{"formula": "tungsten(IV) telluride", "sg": "R3m, No. 160", "xc": "rev-vdW-DF2", "bulk modulus [GPa]": 40}
{"formula": "ordered YCd₀.₅Hg₀.₅", "sg": "P4/mmm, No. 123", "xc": "PET-OMAD-S (machine-learned potential)", "bulk modulus [GPa]": 63}
{"formula": "delta-titanium(III) nitride", "xc": "DFT-PBEsol", "bulk modulus [GPa]": 301, "experiment": "bulk modulus = 270 GPa (polycrystal, 298 K)"}
{"formula": "TiWN", "sg": "P3m1, No. 156", "xc": "DFT-PBEsol", "bulk modulus [GPa]": 273}
{"formula": "TaVN", "sg": "P3m1, No. 156", "xc": "PET-MAD-S 1.6 (machine-learned potential)", "bulk modulus [GPa]": 243}
{"formula": "LiMgRhSn", "sg": "F-43m, No. 216", "xc": "DFT (LDA)", "bulk modulus [GPa]": 105}
{"formula": "ScGaAl2N4", "sg": "R3m", "xc": "PET-OMat-S (machine-learned potential)", "bulk modulus [GPa]": 222}
{"formula": "MgLiBi", "sg": "F-43m", "xc": "DFT-PBEsol", "bulk modulus [GPa]": 37}
{"formula": "TaMo₂", "sg": "P-3m1, No. 164", "xc": "PET-OMat-S (machine-learned potential)", "bulk modulus [GPa]": 232}
{"formula": "titanium", "sg": "P6/mmm, No. 191", "xc": "AM05", "bulk modulus [GPa]": 118, "experiment": "bulk modulus = 138 GPa (ω)"}
{"formula": "L21 HfNi₂Al", "xc": "DFT (LDA)", "bulk modulus [GPa]": 189}
{"formula": "CaAl₂Se₄", "sg": "I-4, No. 82", "xc": "DFT-PBEsol", "bulk modulus [GPa]": 29}